First-principles data

r²SCAN+U+rVV10 predicts that V₂TlCl₈ (C2/m) (remark: metallic, and in good metals electrons carry most of the heat) has a ratio of bulk modulus to shear modulus of 2.79, a P-wave velocity V_P of 2.55 km s⁻¹, a S-wave velocity V_S of 1.25 km s⁻¹, a Debye-averaged speed of sound of 1.41 km s⁻¹, a Debye temperature of 136 K and a κ_L,min of 0.30 W/mK. r2SCAN meta-GGA predicts that ZrZn (Pm-3m) has a ratio of bulk modulus to shear modulus of 2.17, a P-wave velocity V_P of 5.12 km s⁻¹, a S-wave velocity V_S of 2.74 km s⁻¹, a Debye-averaged speed of sound of 3.06 km s⁻¹, a Debye temperature of 345 K and a κ_L,min of 0.85 W/mK. r2SCAN meta-GGA predicts that AlRhFeHf (F4̄3m) has a ratio of bulk modulus to shear modulus of 1.52, a P-wave velocity V_P of 5.61 km s⁻¹, a S-wave velocity V_S of 3.32 km s⁻¹, a Debye-averaged speed of sound of 3.68 km s⁻¹, a Debye temperature of 450 K and a κ_L,min of 1.2 W/mK. r2SCAN meta-GGA predicts that Ir₈Ru (I4/mmm) (remark: metallic, and in good metals electrons carry most of the heat) has a ratio of bulk modulus to shear modulus of 1.54, a P-wave velocity V_P of 5.72 km s⁻¹, a S-wave velocity V_S of 3.38 km s⁻¹, a Debye-averaged speed of sound of 3.74 km s⁻¹, a Debye temperature of 461 K and a κ_L,min of 1.2 W/mK. r2SCAN meta-GGA gives suanite (dimagnesium diborate) a ratio of bulk modulus to shear modulus of 1.93, a P-wave velocity V_P of 8.68 km s⁻¹, a S-wave velocity V_S of 4.81 km s⁻¹, a Debye-averaged speed of sound of 5.35 km s⁻¹, a Debye temperature of 752 K and a κ_L,min of 2.3 W/mK. r2SCAN meta-GGA predicts that InNi₂Ba (R3̄m) (remark: metallic, and in good metals electrons carry most of the heat) has a ratio of bulk modulus to shear modulus of 2.79, a P-wave velocity V_P of 3.68 km s⁻¹, a S-wave velocity V_S of 1.81 km s⁻¹, a Debye-averaged speed of sound of 2.03 km s⁻¹, a Debye temperature of 212 K and a κ_L,min of 0.50 W/mK. r2SCAN meta-GGA predicts that GaIr₂LaCa (Imm2) (remark: metallic, and in good metals electrons carry most of the heat) has a ratio of bulk modulus to shear modulus of 2.69, a P-wave velocity V_P of 3.98 km s⁻¹, a S-wave velocity V_S of 1.98 km s⁻¹, a Debye-averaged speed of sound of 2.23 km s⁻¹, a Debye temperature of 239 K and a κ_L,min of 0.58 W/mK. r2SCAN meta-GGA predicts that CuTi₃ (P4/mmm) (remark: metallic, and in good metals electrons carry most of the heat) has a ratio of bulk modulus to shear modulus of 2.23, a P-wave velocity V_P of 6.05 km s⁻¹, a S-wave velocity V_S of 3.20 km s⁻¹, a Debye-averaged speed of sound of 3.58 km s⁻¹, a Debye temperature of 426 K and a κ_L,min of 1.1 W/mK. r2SCAN meta-GGA predicts that Zn₂CuIr (P4/mmm) (remark: metallic, and in good metals electrons carry most of the heat) has a ratio of bulk modulus to shear modulus of 2.47, a P-wave velocity V_P of 4.79 km s⁻¹, a S-wave velocity V_S of 2.46 km s⁻¹, a Debye-averaged speed of sound of 2.75 km s⁻¹, a Debye temperature of 348 K and a κ_L,min of 0.98 W/mK. r2SCAN meta-GGA gives beta-SnF2 (P212121) a ratio of bulk modulus to shear modulus of 2.62, a P-wave velocity V_P of 2.06 km s⁻¹, a S-wave velocity V_S of 1.04 km s⁻¹, a Debye-averaged speed of sound of 1.16 km s⁻¹, a Debye temperature of 131 K and a κ_L,min of 0.33 W/mK. Experiment gives SnF2 (monoclinic, C2/c) a Debye temperature of 198.4 K (single crystal, 293 K, from elastic constants, from Hill average velocities). r2SCAN meta-GGA gives BaScB₂O₆ (R3̄) (remark: metallic, and in good metals electrons carry most of the heat) a ratio of bulk modulus to shear modulus of 2.94, a P-wave velocity V_P of 5.69 km s⁻¹, a S-wave velocity V_S of 2.75 km s⁻¹, a Debye-averaged speed of sound of 3.09 km s⁻¹, a Debye temperature of 391 K and a κ_L,min of 1.1 W/mK. r2SCAN meta-GGA gives Bi₂Ca₂O₅ (P2₁/c) a ratio of bulk modulus to shear modulus of 2.00, a P-wave velocity V_P of 3.84 km s⁻¹, a S-wave velocity V_S of 2.10 km s⁻¹, a Debye-averaged speed of sound of 2.34 km s⁻¹, a Debye temperature of 278 K and a κ_L,min of 0.71 W/mK.